Simulation summary

Calculations on Co₃MnGe₂ (P3̄m1) with r2SCAN meta-GGA yield a formation energy of -0.19 eV/atom.
In experiments on MnTe2 (Pa-3), the formation enthalpy is -30 kcal/mol (298 K). Calculations on pyrite-type MnTe2 (Pa-3) with r2SCAN meta-GGA yield a formation energy of -0.41 eV/atom.